DFT results

Al(C2H5)(acac) adsorbed on Al/Co-terminated CoAl(110), acac: acetylacetonate by rev-vdW-DF2 (remark: the program warned about an electronic state) => longest C-C bond length in the adsorbate 1.53 Å, maximum Al–O bond distance in the adsorbate 1.88 Å, maximum C–O bond distance in the adsorbate 1.46 Å